When CrTiH5 (space group Immm) is calculated with HSE, the net magnetization is 0.42 Bohr magnetons per atom.
When cubic InFeMn6O2 (space group Fm-3m, No. 225) (biaxial ε∥ = -1.2%, (001) plane) is calculated with HSE, the net magnetization is 2.70 Bohr magnetons per atom.
We ran GGA-PBEsol on rhombohedral Co3RuGe3Si (space group R3, No. 146) and found that its net magnetization is 0.11 Bohr magnetons per atom.
We ran AM05+U on rhombohedral GdCaPTe (space group R3m, No. 160) and found that its net magnetization is 1.75 Bohr magnetons per atom.